Ca2(SO4)(OH)2 in C2/c | DFT (r2SCAN) | EFG Vzz (Ca): -3.88 ×10²¹ V/m² | η of the EFG at Ca: 0.41 | Ca quadrupolar coupling constant CQ (absolute value): 3.83 MHz | highest NQR transition frequency for Ca: 0.806 MHz | EFG Vzz (H): 4.27 ×10²¹ V/m² | η of the EFG at H: 0.02